DFT results

| Formula | Case | Method | Remark | Result |
|---|---|---|---|---|
| amorphous SiO2 with 4.1 OH per nm² | reaction O-[C4H12NSi]* + MoCp2H2 → O-MoH(C5H5)2* + [C4H12NSi]H (MoCp2H2 = bis(cyclopentadienyl)dihydridomolybdenum) at a full inhibitor layer of bis(dimethylamino)dimethylsilane (bound by SiMe2(NMe2)2 + H* → SiC4H12N* + C2H7N; 2.1 per nm²), 1.45 nm² cell | HSE06-D3(BJ)//r²SCAN+rVV10 | not checked against measurements; from a constrained structure, not a true saddle; one patch of a glass that a learned potential made; the slab has a lower form | transition-state energy (relative to the separated reactants) 3.29 eV; activation barrier (from the adsorbed state) 4.17 eV |
| bare Ru(0001) slab | reaction Ru(chd)(CO)3 → C9H7O3Ru* + H* (by C-H scission; Ru(chd)(CO)3 = tricarbonyl(1,3-cyclohexadiene)ruthenium) at a full inhibitor layer of bis(dimethylamino)dimethylsilane (bound by SiMe2(NMe2)2 → SiC6H17N2* + ½ H2; 1.9 per nm²), 1.57 nm² supercell | optB88-vdW//r²SCAN+rVV10 | not checked against measurements; an unconfirmed saddle; the inhibitors move aside, over an unknown barrier | transition-state energy (relative to the separated reactants) 0.54 eV; activation barrier (from the adsorbed state) 1.25 eV; shift of the transition-state energy by the inhibitor (inhibited less uninhibited surface, each at its best site) 2.67 eV |